formula, symmetry, case, method, remark, substitution energy E_sub [eV]
chalcopyrite-type SnZnSb₂, -, "Li replacing Zn (Li_Zn), 1 in 8", DFT-PBEsol, -, -0.12
tin selenide (SnSe), "I4/mmm, No. 139", "Bi replacing Se (Bi_Se), 1 in 18", DFT-PBEsol, -, 1.27
indium gallium aluminum arsenide (In₃Ga₂Al₃As₈), "Cm, No. 8", "Ge replacing Al (Ge_Al) (site 1 of 3), 1 in 9", DFT-PBEsol, doubtful, 1.35
Ga₄InAs₂Sb₃, "R3m, No. 160", "Se replacing Sb (Se_Sb) (site 3 of 3), 1 in 9", SOGGA11, doubtful: it includes the strain energy of another functional's geometry, 0.02
YbCu2, P63/mmc, "Pd substituting for Cu (site 1 of 2), 1 in 24", DFT (r2SCAN), doubtful, -1.09
gamma-MoC, P-6m2, "Lu substituting for Mo, 1 in 18", PET-OMat-S (machine-learned potential), -, 1.82
Be₁₇Zr₂ intermetallic, "R3̄m, No. 166", "Ti replacing Zr (Ti_Zr), 1 in 4", hybrid DFT (HSE06), doubtful: it includes the strain energy of another functional's geometry, 0.63
calcium copper oxide (Ca₂CuO₃), "Immm, No. 71", "Cd replacing Ca (Cd_Ca), 1 in 10", DFT (r2SCAN), -, 4.26
YCu₄ intermetallic, "Fmmm, No. 69", "Sc replacing Y (Sc_Y), 1 in 6", DFT-PBEsol, -, 0.11
Zr3SiO8, I-42m, "S substituting for O (4-fold site), 1 in 32", r2SCAN+rVV10, -, 4.58
A15 Nb₃Ge, -, "Rh replacing Ge (Rh_Ge), 1 in 8", r2SCAN-L, doubtful: it includes the strain energy of another functional's geometry, -0.10
Ta₅W₃ intermetallic, "P4/mmm, No. 123", "Sc replacing Ta (Sc_Ta) (site 3 of 3), 1 in 20", DFT (r2SCAN), -, 1.33
W₃TaSe₆Te₂, "P3m1, No. 156", "As replacing Se (As_Se) (site 6 of 6), 1 in 18", MACE-MPA-0 (machine-learned potential), doubtful: it includes the strain energy of another functional's geometry, 1.24
ScRuNiZn, F-43m, "Nb substituting for Sc, 1 in 8", DFT (r2SCAN), -, -0.21
Y₅Ir₂ intermetallic, "P1̄, No. 2", "Cu replacing Ir (Cu_Ir), 1 in 8", MACE-MPA-0 (machine-learned potential), -, 1.86
Mg2OS, Pmmn, "Po substituting for S, 1 in 8", DFT-PBEsol, -, 2.88